DFT results

At the r2SCAN+rVV10 level, ordered CdTe₀.₂₅Se₀.₇₅ [Cm, No. 8] shows a decomposition energy for Se(s) loss of 1.43 eV per Se atom.

At the r2SCAN+rVV10 level, Al1 Ge1 Se1 [R-3m, No. 166] (remark: the crystal is unstable) shows a decomposition energy for Se(s) loss of 1.72 eV per Se atom.

At the r2SCAN+rVV10 level, Al2 Mg1 Se4 [Pnma, No. 62] shows a decomposition energy for Se(s) loss of 1.70 eV per Se atom.